DFT results

GaAl2Ag3Sc3Li3 in Imm2, (001) plane strained biaxially by -1% / PBEsol / lowest optical phonon at the zone centre (negative if imaginary) 78.39 cm⁻¹
copper aluminium ditelluride (CuAlTe2) in Pm / HSE06+D3 (remark: doubtful) / lowest optical phonon at the zone centre (negative if imaginary) 29.10 cm⁻¹
Rb4Li2BiSb in Amm2, +3% uniaxial strain along [001], other dimensions held / r2SCAN / lowest optical phonon at the zone centre (negative if imaginary) 41.42 cm⁻¹
WVO5 in Amm2 / r2SCAN / lowest optical phonon at the zone centre (negative if imaginary) -449.9 cm⁻¹
ordered Si0.5Ge0.125Sn0.375 in P2 / HSE06 / lowest optical phonon at the zone centre (negative if imaginary) 61.47 cm⁻¹
InCsSe2 in I-4m2, lattice fixed to that of CsInTe2 / SG4 / lowest optical phonon at the zone centre (negative if imaginary) 27.43 cm⁻¹
W3Ta2Ti in Cmm2 / EAM (force field) / lowest optical phonon at the zone centre (negative if imaginary) 40.00 cm⁻¹
titanium(II) selenide (TiSe) in P6_3/mmc, +1% uniaxial deformation along [0001] / HSE06 / lowest optical phonon at the zone centre (negative if imaginary) 175.5 cm⁻¹
NbHfTi2C4 in P4mm / PET-MAD-S 1.6 (machine-learned potential) / lowest optical phonon at the zone centre (negative if imaginary) 130.1 cm⁻¹
Ga4NP2As in P-4m2 / PBEsol / lowest optical phonon at the zone centre (negative if imaginary) 68.26 cm⁻¹ / mean lattice thermal conductivity at 300 K 17.74 W/(m K) / lattice thermal conductivity across the c axis at 300 K 19.30 W/(m K) / mean lattice thermal conductivity at 300 K with a single isotope of each element 18.05 W/(m K)
PtMo2Ta in Ama2 / PBEsol / lowest optical phonon at the zone centre (negative if imaginary) 73.81 cm⁻¹
Ag2PdNiO4 in P2/m / r2SCAN / lowest optical phonon at the zone centre (negative if imaginary) 29.31 cm⁻¹
AlIn3P3Sb in Pm / PBEsol / lowest optical phonon at the zone centre (negative if imaginary) 42.13 cm⁻¹
AgCuMgSnTe4 in I-4, -1% uniaxial strain along [001] / MACE-MPA-0 (machine-learned potential) / lowest optical phonon at the zone centre (negative if imaginary) 38.46 cm⁻¹
Au2InSb in Pm, +1.5% uniaxial deformation along [010] / MACE-MPA-0 (machine-learned potential) / lowest optical phonon at the zone centre (negative if imaginary) 32.18 cm⁻¹
ZnSnSb2 in I-42d, +3.6% biaxial strain in the (001) plane, other dimensions held / PBEsol / lowest optical phonon at the zone centre (negative if imaginary) 49.36 cm⁻¹
Y4AsBiSb2 in Cmmm, -3.6% biaxial strain in the (001) plane, other dimensions held / HSE06 / lowest optical phonon at the zone centre (negative if imaginary) 65.57 cm⁻¹
In4NP3 in R3m / PET-OMAD-S (machine-learned potential) / lowest optical phonon at the zone centre (negative if imaginary) 41.02 cm⁻¹
CsCO3 in R-3c / HSE06 / lowest optical phonon at the zone centre (negative if imaginary) 20.15 cm⁻¹
Cd4SSe2Te in P-4m2 / PET-OMat-S (machine-learned potential) / lowest optical phonon at the zone centre (negative if imaginary) 33.27 cm⁻¹
cadmium silicon diphosphide (CdSiP2) in I-42d, (100) plane strained biaxially by +2% / PBEsol / lowest optical phonon at the zone centre (negative if imaginary) 65.89 cm⁻¹ / mean electronic relative permittivity 11.23 / long-wavelength refractive index (mean over directions) 3.351; vs experiment: unstrained CdSiP2 (I-42d): refractive index = 3.379 (at 632.8 nm, along c, 300 K)
Al2Ga2ScN5 in R3m / r2SCAN / lowest optical phonon at the zone centre (negative if imaginary) 65.41 cm⁻¹
MgLa2 in Cmcm / PBEsol / lowest optical phonon at the zone centre (negative if imaginary) 21.42 cm⁻¹
Ga2ZnV in P4/mmm / PBEsol / lowest optical phonon at the zone centre (negative if imaginary) 150.2 cm⁻¹
ordered Hf0.5Zr0.5O2 in P-4m2, under +3% shear between [001] and [110] / PBEsol / lowest optical phonon at the zone centre (negative if imaginary) 101.0 cm⁻¹ / mean lattice thermal conductivity at 300 K 3.761 W/(m K) / lattice thermal conductivity across the c axis at 300 K 4.068 W/(m K) / lattice thermal conductivity along the c axis at 300 K 3.146 W/(m K) / mean lattice thermal conductivity at 300 K with a single isotope of each element 3.765 W/(m K)
copper monoxide (CuO) in R3m / PBEsol / lowest optical phonon at the zone centre (negative if imaginary) 56.71 cm⁻¹
ZnRhHf4 in P4/mmm, (001) plane strained biaxially by +2% / PBEsol / lowest optical phonon at the zone centre (negative if imaginary) 59.72 cm⁻¹
InSc3O in Pm-3m / r2SCAN / lowest optical phonon at the zone centre (negative if imaginary) 153.2 cm⁻¹
Bi4Pb2CdBe in I-4 / PET-OMat-S (machine-learned potential) / lowest optical phonon at the zone centre (negative if imaginary) 25.61 cm⁻¹
AlCuI4 in I-4 / PET-OMat-S+D3(BJ) (machine-learned potential) / lowest optical phonon at the zone centre (negative if imaginary) 47.29 cm⁻¹ / mean lattice thermal conductivity at 300 K 0.825 W/(m K) / lattice thermal conductivity across the c axis at 300 K 0.703 W/(m K) / lattice thermal conductivity along the c axis at 300 K 1.070 W/(m K) / mean lattice thermal conductivity at 300 K with a single isotope of each element 0.825 W/(m K)
10H-carborundum in P3m1, (10-10) plane strained biaxially by +0.5% / PBEsol / lowest optical phonon at the zone centre (negative if imaginary) 89.02 cm⁻¹ / mean electronic relative permittivity 7.210 / long-wavelength refractive index (mean over directions) 2.685; vs experiment: unstrained SiC (hexagonal (moissanite), P63mc): refractive index = 2.65 (single crystal); unstrained SiC (α): electronic permittivity = 6.7 (from n squared)
beta-WB in Cmcm, -0.5% uniaxial strain along [001] / r2SCAN / lowest optical phonon at the zone centre (negative if imaginary) 153.8 cm⁻¹